{"compound": "monoclinic Sr2YNbO6", "space_group": "C2/m, no. 12", "method": "r2SCAN", "splitting of the top two valence bands [eV]": 0.05}
{"compound": "triclinic C9H13N5O3", "space_group": "P-1, no. 2", "method": "r²SCAN+rVV10", "splitting of the top two valence bands [eV]": 0.02}
{"compound": "monoclinic HfF4", "method": "r2SCAN", "splitting of the top two valence bands [eV]": 0.00}
{"compound": "tetragonal Na5LuW4O16", "space_group": "I41/a, no. 88", "method": "r2SCAN", "splitting of the top two valence bands [eV]": 0.00}